We ran DFT-PBE on an ultrathin sheet of tantalum disulfide (biaxially strained in plane by -1%) and found that its density of electronic states g(E) within roughly 0.2 eV on either side of the Fermi level is 0.492 states/eV per atom, its total energy per atom referenced to zero strain is 2.583 meV atom⁻¹ and its average in-plane stress σ2D (+ tensile, − compressive) is -1.230 N/m. When AuPd in R3̄m is calculated with DFT-r2SCAN (remark: doubtful), the density of electronic states g(E) within roughly 0.2 eV on either side of the Fermi level is 0.578 states/eV per atom. When CaFeCO2 in P4/mmm (on the lattice of SrFeCO2) is calculated with LAK, the density of electronic states g(E) within roughly 0.2 eV on either side of the Fermi level is 0.174 states/eV per atom, the spin polarization near EF is 34.05 % and the maximum local spin moment is 3.139 μ_B. When silicon carbide in Cm is calculated with DFT-PBE, the density of electronic states g(E) within roughly 0.2 eV on either side of the Fermi level is 0.200 states/eV per atom.